MS-PBEl gives cubic Na<sub>3</sub>TeF (Pm-3m) a strong-absorption edge at α = 10 × 10⁴ cm⁻¹ of 4.017 eV, a spectral reflectance at 589 nm of 12.45 %, a real refractive index (589 nm) of 2.091, a 589 nm extinction coefficient of 0.000 and a real refractive index (193 nm) of 1.770. HSE12s predicts that hexagonal CaCu<sub>2</sub>Zn<sub>9</sub> (P6/mmm) has a mean density of states in a window of roughly ±0.4 eV centred on E<sub>F</sub> of 0.225 states/eV per atom. DFT-HSE06 predicts that a slab cut parallel to the (110) plane of MnAu<sub>8</sub>Cu<sub>2</sub> (about 8 Å thick (on the ordered crystal's own axes), with Hg for the outermost Au) has a mean density of states in a window of roughly ±0.2 eV centred on E<sub>F</sub> of 0.284 states/eV per atom and a largest local spin magnetic moment μ<sub>spin</sub> of 4.535 μ_B. DFT-HSE06 predicts that a Ru dopant on a Cd site in orthorhombic Cu<sub>2</sub>CdSiSe<sub>4</sub> (Pmn2<sub>1</sub>) (1 in 4) has a calculated maximum bandgap in the neighbourhood of the Fermi energy of 1.095 eV and a calculated energy separation between the highest filled and lowest empty states of 1.095 eV.